Simulation summary

| compound | space group | functional | remark | result |
|---|---|---|---|---|
| monoclinic BiNF$_3$ | C2/c | r2SCAN shifted to the HSE06 gap + spin-orbit coupling | - | refractive index at 589 nm for light polarized at 33° to a 1.63; refractive index at 47° from [001] at a wavelength of 589 nm 1.67; refractive index n$_b$ at 589 nm 1.74 |
| tetragonal ZrRh$_5$As | P4/mmm | r²SCAN | - | first-neighbor distance r(Rh–As) 2.46 Å; shortest Rh–Rh distance 2.79 Å; first-neighbor distance r(Zr–Rh) 2.79 Å |
| Fe2MnSi | P4/mmm | r²SCAN | - | EFG tensor eigenvalue V$_{zz}$ for Fe -5.83 ×10²¹ V/m²; η of the EFG at Fe 0.19; EFG tensor eigenvalue V$_{zz}$ for Mn -6.56 ×10²¹ V/m²; η of the EFG at Mn 0.00; magnitude of C$_Q$(Mn) 52.4 MHz; highest NQR transition frequency for Mn 15.7 MHz |
| orthorhombic YPtGa$_2$ | Cmcm | r²SCAN | metallic, and in good metals electrons carry most of the heat | B/G ratio 1.96; speed of sound (longitudinal) 4.52 km/s; transverse sound velocity 2.49 km/s; mean acoustic wave velocity 2.78 km/s; Debye temperature 314 K; amorphous limit of the lattice thermal conductivity 0.76 W/m-K |
| orthorhombic Sc$_2$Mg$_3$Ni$_2$ | Cmmm | r²SCAN | - | EFG tensor eigenvalue V$_{zz}$ for Sc 2.00 ×10²¹ V/m²; η of the EFG at Sc 0.68; magnitude of C$_Q$(Sc) 10.6 MHz; highest NQR transition frequency for Sc 2.17 MHz; EFG tensor eigenvalue V$_{zz}$ for Ni 6.35 ×10²¹ V/m²; η of the EFG at Ni 0.87 |
| orthorhombic LaMgGa$_2$ | Pnma | r²SCAN | - | average La Bader charge 1.42 e; average Mg Bader charge 1.41 e; average Ga Bader charge -1.42 e |
| tetragonal Ca$_2$Au$_4$InGa$_3$ | P$\bar{4}$m2 | r²SCAN | - | volume-normalized absorption cross section of a small nanosphere in water (400–700 nm) 26 μm²/μm³; volume-normalized absorption cross section of a small nanosphere in water (700–1350 nm) 4.9 μm²/μm³ |
| NbMo2Ge6 | C222 | r²SCAN | - | number of electrons in occupied 4p states per Ge atom 2.6; barycentre of the filled part of the Ge 4p band referenced to the Fermi energy -4.56 eV |
| ScNiCuSn | F-43m | r²SCAN | - | D(E$_F$) 0.38 per eV per atom |
| monoclinic Mn$_2$AgAu$_6$ | C2/m | r²SCAN | - | D(E$_F$) 0.29 per eV per atom |
| Mg3ZnBi | P21/m | r²SCAN | - | Re(ε) at 633 nm -2.7; imaginary part of the dielectric function at 633 nm 30 |
| tetragonal Ti$_2$V$_2$Rh | I4/mmm | r²SCAN | - | EFG tensor eigenvalue V$_{zz}$ for Ti -1.21 ×10²¹ V/m²; η of the EFG at Ti 0.55; magnitude of C$_Q$(Ti) 7.25 MHz; highest NQR transition frequency for Ti 1.51 MHz; EFG tensor eigenvalue V$_{zz}$ for V 3.16 ×10²¹ V/m²; η of the EFG at V 0.22 |